{"compound": "In2GaAlO6", "space_group": "R3", "system": "+1.5% shear strain between [11-20] and [1-100]", "method": "PBE0@PBE", "theoretical band gap [eV]": 4.47}
{"compound": "ordered W0.5Mo0.5N", "space_group": "P6_3/mmc, hexagonal", "system": "+3% strain along [1-100], no Poisson relaxation", "method": "DFT (PBEsol)", "mean distance to the nearest neighbour [Å]": 2.170, "shortest distance from W to its first shell of neighbours [Å]": 2.209, "longest distance from W to its first shell of neighbours [Å]": 2.214}